Calculations on the dissociation step [Cd(HSO4)(H2O)5]⁺ = [Cd(SO4)(H2O)5] + H⁺ (aqueous) (ligand, in any protonation state: sulfate) with ωB97M-V/C-PCM//B3LYP-D4 with no outer waters and a literature proton hydration energy (remark: the same calculation in ωB97M-V/SMD missed its lab check) yield an ionisation constant pKa at 25 °C of -3.8.
With ωB97M-V/SMD//B3LYP-D4 with 12 explicit outer waters, we obtain for the reaction [Y(C4H5O6)(H2O)6]²⁺ ⇌ [Y(C4H4O6)(H2O)5]⁺ + H2O + H⁺ in aqueous solution (ligand, in any protonation state: L-tartrate) (remark: this method missed its lab check; the method's mean absolute error on like measurements is 1.6 log units) an ionisation constant pKa at 25 °C of -0.5 and a standard Gibbs energy of reaction (Δ_rG°) at 25 °C of -2.9 kJ mol⁻¹.